Hf<sub>2</sub>ZrSe<sub>6</sub> (P-3m1), under biaxial strain of +1.6% in the (0001) plane by SevenNet-0+D3(BJ) (machine-learned potential) -> strain energy E<sub>s</sub> 4.410 meV atom⁻¹, mean in-plane stress (negative in compression) 1.806 GPa
Sn<sub>2</sub>HgSeTe<sub>2</sub> (P-3m1), under biaxial strain of -0.5% in the (0001) plane by GGA-PBE (remark: doubtful) -> strain energy E<sub>s</sub> 0.418 meV atom⁻¹
Bi<sub>2</sub>S<sub>3</sub> (bismuth sulphide) (R-3m), under biaxial strain of -0.75% in the (0001) plane by optB88-vdW -> strain energy E<sub>s</sub> 0.893 meV atom⁻¹, mean in-plane stress (negative in compression) -0.715 GPa
Li<sub>4</sub>TiCO<sub>6</sub> (C2), under biaxial strain of -3% in the (001) plane by GGA-PBEsol -> strain energy E<sub>s</sub> 7.411 meV atom⁻¹, mean in-plane stress (negative in compression) -4.035 GPa
CsFe2SiAs (I4mm), +1% biaxial strain in the (001) plane by PET-OMat-S (machine-learned potential) (remark: doubtful: it relaxed to a cell whose proportions differ from the given one's by over 8%) -> strain energy E<sub>s</sub> 0.188 meV atom⁻¹, mean in-plane stress (negative in compression) 0.136 GPa
Nb<sub>2</sub>MoWS<sub>8</sub>, two-dimensional (2D) nanosheet, biaxial strain ε<sub>∥</sub> = +1% by PET-OMat-S (machine-learned potential) -> strain energy E<sub>s</sub> 2.776 meV atom⁻¹, mean in-plane stress (σ<sub>xx</sub> + σ<sub>yy</sub>)/2 (negative in compression) 1.404 N/m
rhombohedral bismuth iron oxide, under biaxial strain of -1% in the (10-10) plane by PET-OMat-S (machine-learned potential) (remark: not the ground state) -> strain energy E<sub>s</sub> 1.343 meV atom⁻¹, mean in-plane stress (negative in compression) -1.675 GPa
Mn<sub>4</sub>HgPb (P-6m2), under biaxial strain of +2.4% in the (10-10) plane by SevenNet-0 (machine-learned potential) -> strain energy E<sub>s</sub> 5.917 meV atom⁻¹, mean in-plane stress (negative in compression) 2.194 GPa
MgNiCr<sub>4</sub>O<sub>8</sub> (F-43m), (111) in-plane biaxial strain of +3.6%, no out-of-plane cell relaxation by rigid-ion Morse (force field) -> strain energy E<sub>s</sub> 34.09 meV atom⁻¹, mean in-plane stress (negative in compression) 13.25 GPa
Ga<sub>5</sub>AlP<sub>3</sub>As<sub>3</sub> (Pm), under biaxial strain of +2.4% in the (010) plane by PET-OMAD-S+D3(BJ) (machine-learned potential) -> strain energy E<sub>s</sub> 11.46 meV atom⁻¹, mean in-plane stress (negative in compression) 3.622 GPa
PbO (plumbous oxide), two-dimensional (2D) nanosheet, in-plane uniaxial ε = -1.5%, ⊥ shortest lattice translation by GGA-PBEsol -> strain energy E<sub>s</sub> -0.071 meV atom⁻¹, in-plane uniaxial stress (+ tensile, − compressive) 0.021 N/m
L12 Pt<sub>3</sub>Al, under uniaxial strain of +3% in the [110] direction by PET-OMat-S (machine-learned potential) -> strain energy E<sub>s</sub> 7.447 meV atom⁻¹, uniaxial stress σ (positive in tension) 4.814 GPa
Ta<sub>2</sub>O<sub>5</sub> (ditantalum pentoxide) (Cmmm), (001) in-plane biaxial strain of +3%, no out-of-plane cell relaxation by PET-OMAD-S (machine-learned potential) -> strain energy E<sub>s</sub> 40.36 meV atom⁻¹, mean in-plane stress (negative in compression) 14.53 GPa
Mg2ZnO3 (P-3m1), -1% uniaxial strain along [0001] by PBEsol+D3(BJ) -> strain energy E<sub>s</sub> 0.868 meV atom⁻¹, uniaxial stress σ (positive in tension) -3.019 GPa
CaAg<sub>2</sub>GeO<sub>4</sub> (I-42m), [100] axis strained by +2.4%, remaining dimensions unchanged by DFT-LDA -> strain energy E<sub>s</sub> 3.386 meV atom⁻¹, uniaxial stress σ (positive in tension) 3.066 GPa
Ag<sub>3</sub>CuIn<sub>8</sub> (C222), under uniaxial strain of -2.4% in the [100] direction by PET-OMat-S (machine-learned potential) (remark: doubtful: it relaxed to a cell whose proportions differ from the given one's by over 8%) -> strain energy E<sub>s</sub> 0.998 meV atom⁻¹, uniaxial stress σ (positive in tension) -0.495 GPa
In<sub>4</sub>PAs<sub>2</sub>Sb (Cm), under biaxial strain of -2.25% in the (001) plane by MACE-MPA-0 (machine-learned potential) -> strain energy E<sub>s</sub> 6.659 meV atom⁻¹, mean in-plane stress (negative in compression) -1.575 GPa
La<sub>3</sub>Ag<sub>3</sub>Si<sub>2</sub>Ge (P-6), (0001) in-plane biaxial strain of +1%, no out-of-plane cell relaxation by PET-OMAD-S (machine-learned potential) -> strain energy E<sub>s</sub> 2.076 meV atom⁻¹, mean in-plane stress (negative in compression) 1.499 GPa
AlB4N4P (R3m), +1.5% biaxial strain in the (0001) plane, other dimensions held by MACE-MPA-0 (machine-learned potential) -> strain energy E<sub>s</sub> 6.014 meV atom⁻¹, mean in-plane stress (negative in compression) 7.998 GPa
HgCd3S2Se2 (P3m1), +2% biaxial strain in the (0001) plane, other dimensions held by GGA-PBEsol -> strain energy E<sub>s</sub> 7.340 meV atom⁻¹, mean in-plane stress (negative in compression) 2.325 GPa
baddeleyite-type titanium(IV) oxide (P2<sub>1</sub>/c), under biaxial strain of -0.8% in the (001) plane by PET-OMat-S (machine-learned potential) -> strain energy E<sub>s</sub> 1.489 meV atom⁻¹, mean in-plane stress (negative in compression) -3.035 GPa
Sn<sub>8</sub>S<sub>3</sub>Se<sub>3</sub>Te<sub>2</sub> (Pm), [100] axis strained by +3%, remaining dimensions unchanged by optB88-vdW -> strain energy E<sub>s</sub> 2.285 meV atom⁻¹, uniaxial stress σ (positive in tension) 0.755 GPa
HfO<sub>2</sub> (hafnium(IV) oxide) (P4<sub>2</sub>/nmc), under uniaxial strain of -1.6% in the [100] direction by GGA-PBEsol -> strain energy E<sub>s</sub> 2.095 meV atom⁻¹, uniaxial stress σ (positive in tension) -3.897 GPa
SnGe (Pmma), -1.6% uniaxial strain along [100] by GGA-PBEsol -> strain energy E<sub>s</sub> 1.631 meV atom⁻¹, uniaxial stress σ (positive in tension) -0.960 GPa
GaAlP<sub>2</sub> (Pmc2<sub>1</sub>), strained +3.38% in shear between [010] and [001] by MACE-MPA-0 (machine-learned potential) -> strain energy E<sub>s</sub> 2.682 meV atom⁻¹, tangential stress 1.211 GPa
In<sub>3</sub>GaTeSe<sub>3</sub> (Cm), under uniaxial strain of -1% in the [001] direction by DFT-LDA -> strain energy E<sub>s</sub> 0.514 meV atom⁻¹, uniaxial stress σ (positive in tension) -0.581 GPa
SrCaMoWO8 (I-4), +1% biaxial strain in the (001) plane by GGA-PBE -> strain energy E<sub>s</sub> 0.915 meV atom⁻¹, mean in-plane stress (negative in compression) 1.217 GPa
CaF<sub>2</sub> (calcium difluoride) (Fm-3m), strained +2.25% in shear between [001] and [110] by SevenNet-l3i5 (machine-learned potential) -> strain energy E<sub>s</sub> 0.624 meV atom⁻¹, tangential stress 0.634 GPa
Ga<sub>2</sub>AsBi (P3m1), under uniaxial strain of +1% in the [1-100] direction by SevenNet-0 (machine-learned potential) -> strain energy E<sub>s</sub> 0.313 meV atom⁻¹, uniaxial stress σ (positive in tension) 0.367 GPa
TaV2W3 (Cmmm), +1.5% uniaxial strain along [100] by PET-OMat-S (machine-learned potential) -> strain energy E<sub>s</sub> 2.458 meV atom⁻¹, uniaxial stress σ (positive in tension) 3.384 GPa
rock salt gallium mononitride, under biaxial strain of -4.5% in the (001) plane by DFT-LDA -> strain energy E<sub>s</sub> 57.19 meV atom⁻¹, mean in-plane stress (negative in compression) -24.33 GPa
InGa<sub>2</sub>PAs<sub>2</sub> (Imm2), under biaxial strain of -3% in the (001) plane by PET-OMAD-S+D3(BJ) (machine-learned potential) -> strain energy E<sub>s</sub> 12.66 meV atom⁻¹, mean in-plane stress (negative in compression) -3.076 GPa